Simulation summary

HfGeSi in C2/c / r2SCAN / calculated band gap 0.0 eV